Simulation summary

formula	case	theory	remark	result
AlCl3 adsorbed on aminated monoclinic HfO2(001), with 3.8 bridging NH2 and 3.8 bridging OH per nm²	coverage 0.95 per nm², intact	rev-vdW-DF2//r2SCAN+rVV10	not checked against measurements; counts from the monomer, though the vapour can be largely dimers; the surface is metastable, as it has a lower form	E_ads (negative for stable adsorption) -2.23 eV
GaMe3 adsorbed on fluorinated bixbyite In2O3(111), with 3.4 bridging F per nm²	coverage 0.56 per nm², intact	HSE06-D3//r2SCAN+rVV10	not checked against measurements; at best metastable, as a reacted form is lower in r2SCAN+rVV10	E_ads (negative for stable adsorption) -1.40 eV
SiH₃CH₃/Ti₅Si₃(0001) with mixed Si/Ti termination	-	r2SCAN+rVV10//rev-vdW-DF2	the same calculation in rev-vdW-DF2 missed its lab check; run without spin, with rev-vdW-DF2's change with spin added; the program warned about an electronic state	adsorption energy (negative values indicate binding) -2.66 eV; formation energy relative to CH₄(g), SiH₄(g) and H₂(g) -2.40 eV
O₂ adsorbed on Ru(0001) with a precoverage of 2.9 C₂H₅ nm⁻²	1.02 nm² cell	optB88-vdW//rev-vdW-DF2	the same calculation in rev-vdW-DF2 missed its lab check on clean surfaces; an adsorbed state may be short-lived; it may split as it lands; the search may have missed a lower arrangement of the layer	adsorption energy (negative values indicate binding) -2.33 eV
atomic fluorine on the bare germanium (100) surface with p(2×2) tilted dimers	coverage 0.78 per nm²	rev-vdW-DF2//r2SCAN+rVV10	the same calculation in r2SCAN+rVV10 missed its lab check	E_ads (negative for stable adsorption) -4.48 eV; E(adsorbate/surface) − E(surface) − ½E(F₂) -3.30 eV
AlMe2Cl adsorbed on hydroxylated anatase TiO2(001), with 4.7 terminal OH per nm²	coverage 0.78 per nm², intact	rev-vdW-DF2//r2SCAN+rVV10	not checked against measurements; the real surface's reconstruction is left out; counts from the monomer, though the vapour can be largely dimers; at best metastable, as a reacted form is lower in r2SCAN+rVV10	E_ads (negative for stable adsorption) -1.46 eV
NH2 adsorbed on diamond(100)-(2×1), with one H on each dimer atom	coverage 0.99 per nm², intact	rev-vdW-DF2//r2SCAN+rVV10	not checked against measurements	E_ads (negative for stable adsorption) -0.19 eV
atomic O adsorbed on TiN(111), with a full layer of NH in the places of the next N	coverage 1.08 per nm²	r2SCAN+rVV10	not checked against measurements; an idealized termination; a bond of the surface opens	E_ads (negative for stable adsorption) -5.10 eV; E(adsorbate/surface) − E(surface) − ½E(O₂) -2.27 eV
H2S adsorbed on fluorinated wurtzite ZnO(10-10), with 11.9 F per nm²	coverage 0.75 per nm², intact	HSE06-D3//r2SCAN+rVV10	not checked against measurements; the surface is metastable, as it has a lower form; a bond of the surface opens	E_ads (negative for stable adsorption) -0.82 eV
HCOOH adsorbed on Mo(110) precovered with 6.2 O per nm²	1.12 nm² cell	r2SCAN+rVV10//rev-vdW-DF2	the same calculation in rev-vdW-DF2 missed its lab check on clean surfaces; the layer rearranges into a higher form than its reference, and a lower one may exist	adsorption energy (negative values indicate binding) -1.44 eV; shift in adsorption energy vs. the clean surface (positive if weaker) 0.49 eV
adsorbed SiHCl₃ on the Si termination of C49-TiSi₂(021) (indexed with a < c < b)	-	optB88-vdW//rev-vdW-DF2	the same calculation in rev-vdW-DF2 missed its lab check	adsorption energy (negative values indicate binding) -0.45 eV; formation energy relative to HCl(g), SiH₄(g) and H₂(g) -2.94 eV
acetic acid adsorbed on amorphous Al2O3 with 7.2 OH per nm²	coverage 0.90 per nm², intact	RPBE-D3//r2SCAN+rVV10	not checked against measurements; one small patch, and a learned potential made the glass; the surface is metastable, as it has a lower form	E_ads (negative for stable adsorption) -1.12 eV
CO₂ adsorbed on Ir(111) with an F precoverage of 13.6 nm⁻²	1.03 nm² cell	r2SCAN+rVV10//rev-vdW-DF2	the same calculation in rev-vdW-DF2 missed its lab check on clean surfaces	adsorption energy (negative values indicate binding) -1.08 eV
SiH₄ on an initially clean (110) surface of InAs	coverage 0.64 per nm², intact	RPBE-D3//r2SCAN+rVV10	the same calculation in r2SCAN+rVV10 missed its lab check	E_ads (negative for stable adsorption) -0.24 eV
Ti(NMe2)4 adsorbed on Si0.5Ge0.5(100)-(2×1), with one Cl on each dimer atom	coverage 0.82 per nm², intact	RPBE-D3//r2SCAN+rVV10	not checked against measurements; the gap nearly closes, so it's sensitive to the cell and method; one random arrangement of the alloy; at best metastable, as a reacted form is lower in r2SCAN+rVV10	E_ads (negative for stable adsorption) -0.56 eV
acetylacetone (enol) adsorbed on bare cubic TaN(100), distorted	coverage 0.65 per nm², intact	vdW-DF2	the same calculation in r2SCAN+rVV10 missed its lab check; the thin slab distorts; the surface is metastable, as it has a lower form; at best metastable, as a reacted form is lower in r2SCAN+rVV10	E_ads (negative for stable adsorption) -2.53 eV
borazine adsorbed on α-cristobalite SiO2(101) with 4.9 single silanols per nm²	coverage 0.61 per nm², intact	RPBE-D3//r2SCAN+rVV10	the same calculation in r2SCAN+rVV10 missed its lab check	E_ads (negative for stable adsorption) -0.50 eV
adsorbed Al(C₂H₅)₂(acac) on the mixed Al/Rh-terminated RhAl(110) surface	acac: acetylacetonate	optB88-vdW//rev-vdW-DF2	the same calculation in rev-vdW-DF2 missed its lab check	adsorption energy (negative values indicate binding) -1.69 eV; formation energy relative to Al(s), CH₄(g), H₂O(g) and H₂(g) 4.15 eV
CH3 adsorbed on Pt(111)	-	r2SCAN+rVV10//rev-vdW-DF2	the same calculation in rev-vdW-DF2 missed its lab check	adsorption energy (negative values indicate binding) -2.24 eV; formation energy relative to CH₄(g) and H₂(g) 0.10 eV
H₂O adsorbed on the bare (111) facet of Al	coverage 0.91 per nm², intact	rev-vdW-DF2	the same calculation in r2SCAN+rVV10 missed its lab check	E_ads (negative for stable adsorption) -0.37 eV
OsCp2 adsorbed on bare Cu(111)	coverage 1.14 per nm², intact	rev-vdW-DF2	the same calculation in r2SCAN+rVV10 missed its lab check	E_ads (negative for stable adsorption) -0.56 eV
CH3NCH2 adsorbed on Al-terminated γ-TiAl(110)	-	r2SCAN+rVV10//rev-vdW-DF2	the same calculation in rev-vdW-DF2 missed its lab check; the slab's lower magnetic state isn't used	adsorption energy (negative values indicate binding) -1.66 eV; formation energy relative to CH₄(g), NH₃(g) and H₂(g) 1.84 eV
ZrCp(NMe2)3 adsorbed on hydroxylated bixbyite Y2O3(111), with 3.1 bridging OH per nm²	coverage 0.52 per nm², intact	RPBE-D3//r2SCAN+rVV10	not checked against measurements	E_ads (negative for stable adsorption) -1.38 eV
acetone adsorbed on amorphous Si2N2O with 1.7 NH2, 3.4 OH and 3.4 NH per nm²	coverage 0.85 per nm², intact	rev-vdW-DF2//r2SCAN+rVV10	not checked against measurements; one small patch, and a learned potential made the glass; the surface is metastable, as it has a lower form	E_ads (negative for stable adsorption) -0.95 eV
HCl on F- and NH-terminated β-Si₃N₄(0001) (6.0 and 6.0 per nm², respectively)	coverage 0.67 per nm², intact	r2SCAN+rVV10	not checked against measurements	E_ads (negative for stable adsorption) -0.26 eV
GaMe3 adsorbed on fluorinated rutile SnO2(110), with 4.7 terminal F and 4.7 bridging F per nm²	coverage 0.78 per nm², intact	r2SCAN+rVV10	not checked against measurements; partly dissociated, with a bond stretched by over 18%; the gap nearly closes, so it's sensitive to the cell and method; depends on the slab's thickness; at best metastable, as a reacted form is lower in r2SCAN+rVV10	E_ads (negative for stable adsorption) -1.03 eV
C₂H₆/CoAl(110) with mixed Al/Co termination	-	r2SCAN+rVV10//rev-vdW-DF2	the same calculation in rev-vdW-DF2 missed its lab check; the slab's lower magnetic state isn't used	adsorption energy (negative values indicate binding) -0.25 eV; formation energy relative to CH₄(g) and H₂(g) 0.55 eV
atomic Cl adsorbed on bare tetragonal SrTiO3(001), TiO2-ended	coverage 0.83 per nm²	HSE06-D3//r2SCAN+rVV10	not checked against measurements; the program warned about an electronic state; a self-trapped state could be lower; the gap nearly closes, so it's sensitive to the cell and method; the real surface's reconstruction is left out	E_ads (negative for stable adsorption) -1.20 eV; E(adsorbate/surface) − E(surface) − ½E(Cl₂) 0.12 eV
aniline adsorbed on Si(100)-(2×1), with one Cl on each dimer atom	coverage 0.85 per nm², intact	CCSD(T)-corrected RPA+rSE//r2SCAN+rVV10	not checked against measurements	E_ads (negative for stable adsorption) -0.38 eV
HCl adsorbed on Rh(111)	-	RPBE//rev-vdW-DF2	the same calculation in rev-vdW-DF2 missed its lab check	adsorption energy (negative values indicate binding) 0.16 eV
SiH₂I₂ on the Si-terminated tetragonal MoSi₂(112) surface at an initial O coverage of 12.1 atoms/nm²	1.24 nm² cell	RPBE//rev-vdW-DF2	the same calculation in rev-vdW-DF2 missed its lab check on clean surfaces; the surface itself rearranges; the layer has a lower arrangement that the search missed; may include a further rebuilding of the surface	adsorption energy (negative values indicate binding) 0.22 eV
HNMe2 adsorbed on bare β-Ga2O3(010)	coverage 0.73 per nm², intact	HSE06-D3//r2SCAN+rVV10	the surface is metastable, as it has a lower form	E_ads (negative for stable adsorption) -2.24 eV